First-principles data

Formula & Space group & Case & Theory & Remark & Result \\
\hline
hexagonal Be (beryllium) & P6$_3$/mmc & pure shear stress on the (10$\bar{1}$0) plane in the [$\bar{1}$2$\bar{1}$0] direction & DFT (r2SCAN) & - & volumetric strain at a shear strain of 1.4% 0.0 %; volumetric strain at a shear strain of 3.5% 0.1 %; volumetric strain at a shear strain of 7% 0.2 %; volumetric strain at a shear strain of 10.5% 0.4 %; volumetric strain at a shear strain of 12.2% 0.4 %; volumetric strain at a shear strain of 14% 0.5 % \\
GaN & P63mc & ordered alloy with Al on 1 of 8 Ga sites, wurtzite structure, neutral Ga7AlN8 cell of symmetry P3m1, in tension along [0001], other stresses relaxed & DFT (r2SCAN) & - & volume change at 13.4% tensile strain 10.6 %; volume change at 15% tensile strain 12.3 %; volume change at 17.5% tensile strain 15.9 % \\
NiAl & Pm-3m & under a constant hydrostatic tension of 2 GPa, in tension along [100], other stresses relaxed, stress and strain counted from the hydrostatic state & DFT (r2SCAN) & - & volume change at 1% tensile strain 0.2 %; volume change at 2.5% tensile strain 0.5 %; volume change at 5% tensile strain 1.0 %; volume change at 7.5% tensile strain 1.5 %; volume change at 10% tensile strain 1.9 %; volume change at 12.5% tensile strain 2.3 % \\
W (tungsten) & Im$\bar{3}$m & periodically ordered alloy containing 1 Mn_W per 16 W lattice sites, neutral W$_{15}$Mn supercell, space group Pm-3m, uniaxial tension along [100], transverse stresses relaxed & DFT (r2SCAN) & - & volume change at 1% tensile strain 0.4 %; volume change at 2.5% tensile strain 1.1 %; volume change at 5% tensile strain 2.1 %; volume change at 7.5% tensile strain 3.1 %; volume change at 10% tensile strain 3.9 %; volume change at 12.5% tensile strain 4.5 % \\
hexagonal MoSi$_2$ (molybdenum disilicide) & P6$_2$22 & C40-type, sheared along [01$\bar{1}$0] on the (0001) plane, remaining stresses relaxed to zero & DFT (r2SCAN) & treated as a metal, though r2SCAN gives it a small gap & volumetric strain at a shear strain of 1.4% 0.0 %; volumetric strain at a shear strain of 3.5% 0.1 %; volumetric strain at a shear strain of 7% 0.2 %; volumetric strain at a shear strain of 10.5% 0.4 %; volumetric strain at a shear strain of 14% 0.8 %; volumetric strain at a shear strain of 17.5% 1.2 % \\
cubic NbN (niobium nitride) & Fm$\bar{3}$m & constant hydrostatic P = −2 GPa, tension ∥ [111], other σ$_{ij}$ relaxed, σ and ε referenced to the state under P alone & DFT (r2SCAN) & in r2SCAN the structure is unstable, or nearly so, even before it's strained & volume change at 15% tensile strain 3.1 %; volume change at 17.5% tensile strain 4.0 %; volume change at 20% tensile strain 5.0 %; volume change at 22.5% tensile strain 6.3 %; volume change at 25% tensile strain 7.7 %; volume change at 27.5% tensile strain 9.2 % \\
Cu6Sn5 & C2/c & η′-phase structure, axes b < c < a, β = 98°, in shear on (100) along [010], other stresses relaxed & DFT (r2SCAN) & - & volumetric strain at a shear strain of 1.4% 0.0 %; volumetric strain at a shear strain of 3.5% 0.1 %; volumetric strain at a shear strain of 7% 0.3 %; volumetric strain at a shear strain of 10.5% 0.8 %; volumetric strain at a shear strain of 14% 1.3 %; volumetric strain at a shear strain of 17.5% 2.0 % \\
cubic CoSi (cobalt monosilicide) & P2$_1$3 & B20 structure, uniaxial tension along [111] & DFT (r2SCAN) & - & volume change at 1% tensile strain 0.5 %; volume change at 2.5% tensile strain 1.2 %; volume change at 5% tensile strain 2.4 %; volume change at 7.5% tensile strain 3.6 %; volume change at 10% tensile strain 4.8 %; volume change at 12.5% tensile strain 5.9 % \\
GaAs (gallium arsenide) & F$\bar{4}$3m & periodically ordered alloy containing 1 Ge_Ga per 8 Ga lattice sites, electrically neutral F$\bar{4}$3m cell of Ga$_7$GeAs$_8$, shear loading along [11$\bar{2}$] on (111), fully relaxed apart from the imposed shear & DFT (r2SCAN) & - & volumetric strain at a shear strain of 21% -2.2 %; volumetric strain at a shear strain of 24.5% -2.7 %; volumetric strain at a shear strain of 28% -3.3 %; volumetric strain at a shear strain of 31.5% -3.9 %; volumetric strain at a shear strain of 35% -4.6 %; volumetric strain at a shear strain of 38.5% -5.4 % \\
tetragonal NbAl$_3$ (niobium trialuminide) & I4/mmm & D0₂₂, ideal shear in the (110)[1$\bar{1}$1] system, relaxed (other stresses zero) & DFT (r2SCAN) & - & volumetric strain at a shear strain of 1.4% 0.0 %; volumetric strain at a shear strain of 3.5% 0.1 %; volumetric strain at a shear strain of 7% 0.3 %; volumetric strain at a shear strain of 10.5% 0.6 %; volumetric strain at a shear strain of 14% 1.2 %; volumetric strain at a shear strain of 17.5% 1.8 % \\
BeTe & F-43m & in tension along [100], other stresses relaxed & DFT (r2SCAN) & - & volume change at 15% tensile strain 8.6 %; volume change at 17.5% tensile strain 10.4 %; volume change at 20% tensile strain 12.3 %; volume change at 22.5% tensile strain 14.3 %; volume change at 25% tensile strain 16.4 %; volume change at 27.5% tensile strain 18.6 % \\
cubic RhAl (rhodium aluminide) & Pm$\bar{3}$m & [110] tensile deformation with full transverse and shear relaxation & DFT (r2SCAN) & past the first instability in r2SCAN & volume change at 10% tensile strain 5.7 %; volume change at 12.5% tensile strain 7.4 %; volume change at 15% tensile strain 9.1 %; volume change at 17.5% tensile strain 10.9 %; volume change at 20% tensile strain 12.7 %; volume change at 22.5% tensile strain 14.5 % \\